r2SCAN gives PbCl2·2H2O (Cm) a mass per unit volume of 3.44 g cm⁻³, an energy above the convex hull of competing phases of 13 meV atom⁻¹ and an energy of cohesion of 3.42 eV atom⁻¹.
r2SCAN gives Sc6ZnGa (P4/mmm) a mass per unit volume of 3.82 g cm⁻³ and an energy of cohesion of 3.80 eV atom⁻¹.
PBE gives GeO2 (I-4m2) a mass per unit volume of 2.24 g cm⁻³, an energy above the convex hull of competing phases of 43 meV atom⁻¹ and an energy of cohesion of 4.88 eV atom⁻¹. Measurements on GeO2 (phase not stated) find a density of 4.228 g/cm³ (given as specific gravity) and a cohesive energy of 5.01 eV per atom (heats of formation).
r2SCAN+rVV10 predicts that Sr(OH)2 (P6_3mc) has a mass per unit volume of 3.61 g cm⁻³, an energy above the convex hull of competing phases of 123 meV atom⁻¹ and an energy of cohesion of 4.35 eV atom⁻¹.
r2SCAN predicts that PbBiFeSe4 (Imm2) has a mass per unit volume of 6.90 g cm⁻³ and an energy of cohesion of 3.25 eV atom⁻¹.
r2SCAN gives TiInSn (Pbam) (no spin) a mass per unit volume of 7.04 g cm⁻³, an energy of cohesion of 3.60 eV atom⁻¹ and a D(EF) of 0.639 per eV per atom.
r2SCAN+U+rVV10 predicts that Rb3Fe4Cl12 (R-3) has a mass per unit volume of 3.17 g cm⁻³ and an energy above the convex hull of competing phases of 47 meV atom⁻¹.
r2SCAN predicts that AgAuTe4 (P2/c) has a mass per unit volume of 7.66 g cm⁻³, an energy above the convex hull of competing phases of -26 meV atom⁻¹ and an energy of cohesion of 2.65 eV atom⁻¹. In experiments on it, the density is 8.16 g/cm³ (sylvanite, from specific gravity).
r2SCAN predicts that KCu3O2(AsO4)2 (C2/m) has a mass per unit volume of 4.25 g cm⁻³, an energy above the convex hull of competing phases of 102 meV atom⁻¹ and an energy of cohesion of 3.93 eV atom⁻¹.
r2SCAN gives Hf3Ni4Os3B2 (R3m) a mass per unit volume of 14.08 g cm⁻³, an energy above the convex hull of competing phases of 211 meV atom⁻¹, an energy of cohesion of 6.57 eV atom⁻¹ and a D(EF) of 0.70 per eV per atom.
r2SCAN+rVV10 gives NaAgHgCl5 (Cc) a mass per unit volume of 4.19 g cm⁻³, an energy above the convex hull of competing phases of 50 meV atom⁻¹ and an energy of cohesion of 2.47 eV atom⁻¹.
r2SCAN+rVV10 gives monoclinic NaN3 a mass per unit volume of 2.00 g cm⁻³, an energy above the convex hull of competing phases of -17 meV atom⁻¹ and an energy of cohesion of 4.05 eV atom⁻¹. Experiment gives NaN3 (F5_1, trigonal, R-3m) a density of 1.846 g/cm³.
PBE gives MgZrBr3Cl3 (P-31m) a mass per unit volume of 3.02 g cm⁻³, an energy above the convex hull of competing phases of 89 meV atom⁻¹ and an energy of cohesion of 3.60 eV atom⁻¹.
r2SCAN+rVV10 gives Na2CaSb2 (P4/mbm) a mass per unit volume of 3.55 g cm⁻³, an energy above the convex hull of competing phases of 140 meV atom⁻¹ and an energy of cohesion of 2.63 eV atom⁻¹.
r2SCAN+rVV10 predicts that Mg2IrH5 (Cmcm) has a mass per unit volume of 5.70 g cm⁻³, an energy above the convex hull of competing phases of -25 meV atom⁻¹ and an energy of cohesion of 3.29 eV atom⁻¹.
r2SCAN predicts that K4Fe2O3 (Ama2) has a mass per unit volume of 2.73 g cm⁻³, an energy above the convex hull of competing phases of 108 meV atom⁻¹ and an energy of cohesion of 3.52 eV atom⁻¹.
r2SCAN predicts that CsHSO3 (R3m) has a mass per unit volume of 3.53 g cm⁻³, an energy above the convex hull of competing phases of 85 meV atom⁻¹ and an energy of cohesion of 3.95 eV atom⁻¹.
r2SCAN gives RbLu2OF5 (Pm) a mass per unit volume of 7.55 g cm⁻³, an energy above the convex hull of competing phases of 119 meV atom⁻¹ and an energy of cohesion of 5.71 eV atom⁻¹.
r2SCAN+rVV10 gives ordered Ba0.5Sr0.5S (R-3m) a mass per unit volume of 4.02 g cm⁻³, an energy above the convex hull of competing phases of 13 meV atom⁻¹ and an energy of cohesion of 5.04 eV atom⁻¹.
r2SCAN+rVV10 predicts that PbI2 (I-42d) has a mass per unit volume of 5.16 g cm⁻³, an energy above the convex hull of competing phases of 222 meV atom⁻¹ and an energy of cohesion of 2.51 eV atom⁻¹. When PbI2 (P-3m1) is measured, the cohesive energy is 2.02 eV per atom (heats of formation). When PbI2 (hexagonal, P-3m1) is measured, the density is 6.097 g/cm³ (powder, 298 K, X-ray diffraction).
r2SCAN gives RbMnCl4 (R-3) a mass per unit volume of 2.80 g cm⁻³, an energy above the convex hull of competing phases of 26 meV atom⁻¹ and an energy of cohesion of 3.22 eV atom⁻¹.
r2SCAN+U+rVV10 gives W2Cl7 (P4_2/mmc) a mass per unit volume of 4.17 g cm⁻³ and an energy above the convex hull of competing phases of 82 meV atom⁻¹.
r2SCAN gives Ca2FeAlPO3 (P4/nmm) a mass per unit volume of 3.93 g cm⁻³, an energy above the convex hull of competing phases of -17 meV atom⁻¹, an energy of cohesion of 5.56 eV atom⁻¹ and a D(EF) of 0.02 per eV per atom.
r2SCAN predicts that ordered Hg0.2Cd0.8 (P-3m1) has a mass per unit volume of 9.54 g cm⁻³, an energy above the convex hull of competing phases of 23 meV atom⁻¹, an energy of cohesion of 0.93 eV atom⁻¹ and a D(EF) of 0.29 per eV per atom.
r2SCAN+rVV10 gives Cs3BiBr6 (Fm-3m) a mass per unit volume of 3.89 g cm⁻³, an energy above the convex hull of competing phases of 109 meV atom⁻¹ and an energy of cohesion of 2.90 eV atom⁻¹.
r2SCAN predicts that Sc2Zr13Al5 (I4/mmm) has a mass per unit volume of 5.57 g cm⁻³, an energy above the convex hull of competing phases of 17 meV atom⁻¹, an energy of cohesion of 5.29 eV atom⁻¹ and a D(EF) of 0.80 per eV per atom.
r2SCAN+U gives Cs2MgVCl6 (P-3m1) a mass per unit volume of 3.23 g cm⁻³ and an energy above the convex hull of competing phases of 5 meV atom⁻¹.
PBE predicts that Ba3WN4 (P-42_1c) (no spin) has a mass per unit volume of 6.63 g cm⁻³ and an energy of cohesion of 5.19 eV atom⁻¹.
PBE predicts that LaMnO4 (I4_1/amd) has a mass per unit volume of 4.69 g cm⁻³, an energy above the convex hull of competing phases of -151 meV atom⁻¹ and an energy of cohesion of 5.88 eV atom⁻¹.
PBE predicts that Se (P-3m1) has a mass per unit volume of 5.00 g cm⁻³, an energy above the convex hull of competing phases of 172 meV atom⁻¹ and an energy of cohesion of 2.46 eV atom⁻¹. In the lab, Se (gray (metallic), hexagonal, P3121) shows a density of 4.81 g/cm³ (293 K). In the lab, Se (hexagonal, P3121) shows a cohesive energy of 2.25 eV per atom.
r2SCAN gives Mo5O2F13 (Cmmm) a mass per unit volume of 3.85 g cm⁻³, an energy above the convex hull of competing phases of 34 meV atom⁻¹, an energy of cohesion of 4.78 eV atom⁻¹ and a D(EF) of 0.17 per eV per atom.
PBE predicts that Ta3B8 (P6/mmm) has a mass per unit volume of 9.83 g cm⁻³, an energy above the convex hull of competing phases of -4 meV atom⁻¹, an energy of cohesion of 7.31 eV atom⁻¹ and a D(EF) of 0.25 per eV per atom.